Computed values

Crystal & Space group & Theory & Result \\
\hline
tetragonal InPd15Sc4 & P4/mmm, #123 & r²SCAN & spectral reflectance R(λ) at 450 nm 69 %; spectral reflectance R(λ) at 550 nm 60 %; spectral reflectance R(λ) at 633 nm 52 %; spectral reflectance R(λ) at 650 nm 51 % \\
orthorhombic lithium hydrazinium fluoroberyllate (LiBeN2H5F4) & Pna2_1, #33 & r²SCAN & average Bader volume per Li atom 3.0 Å^3; average Bader volume per Be atom 1.3 Å^3; average Bader volume per N atom 13.4 Å^3; average Bader volume per H atom 2.6 Å^3; average Bader volume per F atom 16.1 Å^3 \\
tetragonal MnCu2O4 & I4_1/amd, #141 & r2SCAN+U & largest spin magnetic moment in an atom-centered sphere 3.75 μB \\
Hf2TaFe5B2 & P4/mbm & r²SCAN & EFG tensor eigenvalue Vzz for Hf 7.55 ×10²¹ V/m²; ηQ(Hf) 0.50; Hf quadrupolar coupling constant CQ (absolute value) 616 MHz; position of the highest-frequency peak in the hafnium NQR spectrum 128 MHz; EFG tensor eigenvalue Vzz for Ta -4.78 ×10²¹ V/m²; ηQ(Ta) 0.00 \\
monoclinic ordered ZnIn1.5Ga3.5 & P2/m, #10 & r²SCAN & ħω_p 7.28 eV; r.m.s. Fermi speed 10.5 ×10⁵ m/s; λ × ρ0 10.4 ×10⁻¹⁶ Ω m²; ħω_p,min 6.28 eV; Drude plasma energy (maximum over directions) 7.93 eV; best-axis ρλ 9.19 ×10⁻¹⁶ Ω m² \\
YCu2ScTe4 & P2/m & r2SCAN+rVV10 & shortest Cu–Te bond length 2.57 Å; shortest Sc–Te bond length 2.96 Å; shortest Y–Te bond length 3.00 Å \\
tetragonal PH4I & P4/nmm, #129 & r2SCAN+rVV10 & atomic volume 15.1 Å³ per atom \\
monoclinic HgBa2Br6 & P2_1/c, #14 & r2SCAN+rVV10 & shortest Hg–Br bond length 2.65 Å; shortest Ba–Br bond length 3.26 Å \\
tetragonal PuBaK2F8 & I-4m2, #119 & r2SCAN+U & shortest Pu–F bond length 2.28 Å; shortest Ba–F bond length 2.65 Å; shortest K–F bond length 2.68 Å \\
trigonal Bi2PmLi3 & P-3m1, #164 & r²SCAN & N_5d(EF) of Pm in states/(eV·Pm atom) 0.10; N_6s(EF) of Bi in states/(eV·Bi atom) 0.00; N_6p(EF) of Bi in states/(eV·Bi atom) 0.019 \\
triclinic C16H17ClN4OS & P-1, #2 & r2SCAN+rVV10 & average Bader volume per C atom 9.2 Å^3; average Bader volume per H atom 6.2 Å^3; average Bader volume per O atom 17.6 Å^3; average Bader volume per N atom 16.5 Å^3; average Bader volume per S atom 26.2 Å^3; average Bader volume per Cl atom 30.9 Å^3 \\
tetragonal Pt12CrMg3 & P4/mmm, #123 & r²SCAN & average Bader volume per Mg atom 4.9 Å^3; average Bader volume per Cr atom 9.3 Å^3; average Bader volume per Pt atom 18.1 Å^3 \\
Pd8Cu2Al & C2/m & r²SCAN & Bader partial charge averaged over Pd sites -0.30 e; Bader partial charge averaged over Cu sites 0.26 e; Bader partial charge averaged over Al sites 1.85 e \\
monoclinic Mn2Na2GeS6 & C2/m, #12 & r²SCAN & shortest Mn–S bond length 2.35 Å; shortest Ge–S bond length 2.36 Å; shortest Na–S bond length 2.83 Å \\
trigonal ZnCoNaH6 & P312, #149 & r²SCAN & electron band mass 0.94 mₑ \\
monoclinic NiSb2F8 & C2/c, #15 & r2SCAN+U & Néel temperature 1.4 K; magnetic ordering temperature in the mean-field approximation 2.2 K; Weiss constant θ -1.9 K; width of the magnon spectrum 0.60 meV; max. magnon speed 0.33 km/s; minimum spin-wave velocity 0.17 km/s \\